* NiSi2 in contact with Si (001), with Zn segregated at the interface: r2SCAN with HSE06 band edges (remark: this method failed its lab check) electron barrier 0.50 eV, hole barrier 0.62 eV
* P6/mmm YSi2(10-11) on P-6m2 WC(10-11): r2SCAN+rVV10 work of separation 3.41 J/m², shortest distance across 2.47 Å, contact potential -0.08 eV
* P212121 BaGeO3 (001)/Fm-3m Ar (100) junction: r2SCAN+rVV10 with HSE06 band edges valence offset (film less substrate) 4.40 eV, conduction offset (film less substrate) -0.50 eV
* P63/mcm Ti5Si3(10-10) on Cmc21 Si2N2O(110): r2SCAN+rVV10 with HSE06 band edges (remark: this method failed a lab check: a barrier's change between two metals on one substrate) electron barrier 2.97 eV, hole barrier 3.68 eV
* LaPd5 on ZnO(000-1): r²SCAN interface energy -1.05 J/m²
* R3m NiS(11-20) on P4/nmm Ta2Se(001): r2SCAN+rVV10 work of separation 0.51 J/m², shortest distance across 2.98 Å, contact potential 2.00 eV
* Cmc21 Y3GaO6 (110)/Pnma TaVO5 (100) junction: r2SCAN+rVV10 with HSE06 band edges valence offset (film less substrate) 0.73 eV, conduction offset (film less substrate) 2.67 eV
* largely disordered CrHf on a-HfSiO4, with 4.5 O/nm² at the interface: r2SCAN with HSE06 band edges (remark: a learned potential made the glass; doubtful) hole barrier 4.642 eV
* Fm-3m Co(110) on P42/mnm IrO2(100): r2SCAN+rVV10 work of separation 3.12 J/m², shortest distance across 1.81 Å, contact potential -1.68 eV
* Cl interstitial at the interface between Ge and the Si(110) substrate, 1.59·10¹⁴ at./cm²: HSE (remark: another sort of site lies lower) energy relative to the main interface site (as an interstitial, in the interior of Si) 0.11 eV, energy relative to the main interface site (in place of Ge, in the first atomic layer of Ge) -0.02 eV, energy relative to the main interface site (as an interstitial, in the interface) 0.00 eV, energy relative to the main interface site (as an interstitial, in the interior of Ge) 0.01 eV
* Ia-3d Y3Al5O12 (110)/F-43m AlSb (110) junction: r2SCAN+rVV10 with HSE06 band edges valence offset (film less substrate) -3.82 eV, conduction offset (film less substrate) 0.87 eV
* Bi3Lu on a-SiO2: r2SCAN with HSE06 band edges (remark: a learned potential made the glass; doubtful) hole barrier 5.06 eV
* largely disordered Ba3Zr on a-ZrO2, with 7 O/nm² at the interface: r²SCAN (remark: a learned potential made the glass; this method failed its lab check) effective work function 3.665 eV
* 1L MoSe2 in contact with ZrSiSe: r2SCAN+rVV10 unrelaxed work of separation 0.295 J/m², spacing 3.425 Å, work function of the contact 4.968 eV, change of vacuum level on adding the sheet 0.054 eV
* VNi2 in contact with β-Ga2O3 (001): r²SCAN interface energy 1.47 J/m²
* YSi in contact with Si (111), with Al segregated at the interface: r²SCAN interface energy 0.82 J/m²
* ZrNi2Ga in contact with 4H-SiC (0001): r²SCAN interface energy 1.44 J/m²
* HfSSe on Mo0.75W0.25Se2: HSE06 with r2SCAN's spin-orbit shift calculated lower sheet's gap 1.776 eV, calculated upper sheet's gap 1.411 eV
* Y3Si5 in contact with Si (110), with Ti segregated at the interface: r²SCAN interface energy 0.59 J/m²
* I41/a NbO2 (100)/I4/mmm Ba2ZrO4 (110): r2SCAN+rVV10 work of separation 1.51 J/m², shortest distance across 1.92 Å, interface dipole 0.78 eV
* Pm-3m ScRh3(100) on P4/nmm PrSF(001): r2SCAN+rVV10 with HSE06 band edges (remark: this method failed a lab check: a barrier's change between two metals on one substrate; 4f levels left out) electron barrier -0.11 eV, hole barrier 2.19 eV
* F-43m AlAs (110)/P31c Si3N4 (10-10) junction: r2SCAN+rVV10 with HSE06 band edges valence offset (film less substrate) 2.61 eV, conduction offset (film less substrate) -1.55 eV
* P6/mmm YSi2(10-10) on P21/c HfO2(111): r2SCAN+rVV10 (remark: this method failed a lab check: work of separation) work of separation 0.87 J/m²
* LaSi2 on InGaAs2(001): r²SCAN interface energy -0.47 J/m²
* crystalline VN on a-ZrO2, with 4.5 O/nm² at the interface: r²SCAN (remark: a learned potential made the glass) work function of the parted electrode 6.056 eV
* Pnma GdAlO3 (001)/P3221 SiO2 (10-10): r2SCAN+rVV10 shortest distance across 1.61 Å
* ZrSi in contact with InP (110): r²SCAN interface energy 0.60 J/m²
* largely disordered AlNi on a-ZrO2, with 4.5 O/nm² at the interface: r²SCAN (remark: a learned potential made the glass) work function of the parted electrode 5.108 eV
* CdTe/CdxMg1−xTe (x = 0.375) interface, (001) orientation, at the in-plane lattice constant of CdTe: HSE06 + spin-orbit coupling electron barrier from the first layer into the second 0.558 eV, hole barrier from the first layer into the second 0.394 eV, calculated first layer's gap 1.266 eV, calculated second layer's gap 2.219 eV
* ZrVSi in contact with ZnSe (001): r2SCAN with HSE06 band edges (remark: this method failed its lab check) electron barrier 1.12 eV, hole barrier 1.17 eV
* R-3c Al2O3(0001) on P-3m1 Tm2O2S(0001): r2SCAN+rVV10 work of separation 1.22 J/m², shortest distance across 1.79 Å, interface dipole -0.34 eV
* Mo in contact with Ge (110): r²SCAN interface energy 1.27 J/m²